First-principles data

Q: What does r²SCAN+rVV10 give for MoOCl4 adsorbed on a full inhibitor layer of pyridine (bound by pyridine → C5H4N* + ½ H2; 4.5 per nm²), less one molecule per cell, on bare TiN(100) surface (cell footprint 1.78 nm²)?
A: The nearest-neighbour distance from the molecule's Cl to surface Ti is 2.53 Å, the vertical distance of the precursor's Mo above the undisturbed layer's highest heavy atom is -0.2 Å and the total Bader charge of the adsorbed molecule is -1.15 e.